KBa5Sc4Sn4 (space group P4/mmm) was studied in r2SCAN+rVV10, where its magnetization M equals 0.19 μ_B/atom.

an AgCuGaInS4(102) slab (space group I-4, No. 82) was studied in r2SCAN+rVV10, where its specific surface energy equals 0.68 J/m^2.

AlCs2In2 (space group Immm, No. 71) was studied in r2SCAN+rVV10 (remark: with most of the surface rearranged), where its ⟨γ⟩_Wulff equals 0.37 J/m^2, its surface area fraction of the dominant form on the equilibrium crystal shape equals 40 %, its equilibrium crystal shape (ECS) flatness equals 1.07, its crystal elongation from the Wulff construction equals 1.16, its particle sphericity from the Wulff construction equals 0.89 and its E_form (5 nm NP) equals -0.114 eV per atom.

As4CdMgSi2 (space group I-4, No. 82) was studied in DFT-HSE06, where its calculated band-gap energy equals 1.87 eV.